Experimentally, AlAs (F-43m) has a bulk modulus of 75.3 GPa. Within r2SCAN, B3 AlAs is found to have a bulk modulus of 76 GPa. tetragonal CsRbSrSnO4 (#82) was studied in HSE06, where its computed band gap equals 4.19 eV. Within HSE06, luzonite-type InGa3P4 (#215) is found to have a computed least direct gap of 2.04 eV, a computed band gap with spin-orbit coupling of 2.00 eV, a density of 4.30 g/cm³ and an energy above competing phases of 24 meV/atom. Within r2SCAN, the (010) surface of Ca2ScO3 (Immm) is found to have a surface energy of 0.66 J/m2. Within HSE06, tetragonal Cd2TeS (#115) is found to have a computed least direct gap of 1.38 eV and a computed band gap with spin-orbit coupling of 1.15 eV. Within r2SCAN, PdSnF6 (R-3) is found to have an energy of formation of -2.23 eV/atom. Within r2SCAN+U, the (001) surface of Ti3O5 (C2/m) is found to have an adsorption energy of H on an anion of 0.09 eV. Within r2SCAN, trigonal HfZr3C2 (#164) is found to have a largest atomic moment of 0.06 μB, a magnetisation of 0.00 T, a size of the spin polarisation at Fermi level of 0.00 % and a lead of parallel spins over the best other order of -5 meV per magnetic atom. monoclinic MgAl2Te2S2 (#5) was studied in r2SCAN+rVV10, where its bulk modulus equals 39 GPa. A (11-22)-oriented surface of hexagonal Hf3Mo2Si3 (#193) was studied in r2SCAN, where its work function equals 3.96 eV. A (001)-oriented surface of tetragonal BaTiN2 (#129) was studied in HSE06, as a correction to r2SCAN+rVV10, where its ionisation energy by HSE06 equals 2.13 eV and its electron affinity by HSE06 at the most stable face equals 0.42 eV. Within r2SCAN, against HSE06's band edges, the V(O) defect in cubic Zr3GeO8 (#215) is found to have a O vacancy's donor level below the conduction-band bottom of 1.59 eV and a defect's deepest level, from the nearer band edge of 2.20 eV. The (112) surface of FeAl3 (P42/mnm) (no spin) was studied in r2SCAN (remark: may be polar), where its surface energy equals 1.98 J/m2. Within r2SCAN, orthorhombic Mg2ZnO3 (#71) is found to have a hole mass in the lightest direction of 0.87 mₑ, a hole mass in the heaviest direction of 9.11 mₑ, a distance from the holes' edge to the other spin's of 0.00 eV and a holes' distance to the next band at their edge of 0.67 eV. rhombohedral KNa2LaPd6B2 (#166) was studied in r2SCAN, where its energy of formation equals -0.35 eV/atom. Within r2SCAN, CaPt5 (P6/mmm) is found to have an energy of formation of -0.59 eV/atom. Within r2SCAN+rVV10, tetragonal ScAsS (#129) is found to have a density of 4.67 g/cm³, an energy above competing phases of 31 meV/atom, a cohesive energy of 5.01 eV/atom and a states at Fermi level of 0.08 per eV per atom. monoclinic Cu4Sc5Zr10N20 (#12) was studied in r2SCAN (remark: the magnetic order is undecided), where its largest atomic moment equals 0.14 μB, its magnetisation equals 0.02 T and its size of the spin polarisation at Fermi level equals 59 %. Within r2SCAN, Ba2PbB6O12 (R-3) is found to have an energy of formation of -2.68 eV/atom. orthorhombic K2CaTiO4 (#57) was studied in r2SCAN+rVV10, where its density equals 3.49 g/cm³, its energy above competing phases equals 72 meV/atom and its cohesive energy equals 5.32 eV/atom. Within PBEsol, monoclinic CsSc10Hf4Te24 (#12) is found to have a volume of 32.6 Å³/atom. A (001)-oriented surface of tetragonal CsThIr4Si4 (#123) was studied in r2SCAN+rVV10, where its surface energy equals 0.51 J/m2. Within r2SCAN, Zr3Co5Si (P-3m1) is found to have a shear modulus of 87 GPa and a Young's modulus of 224 GPa. Within r2SCAN+rVV10, monoclinic Cu2Ga2Te3S (#5) is found to have a volume of 24.5 Å³/atom.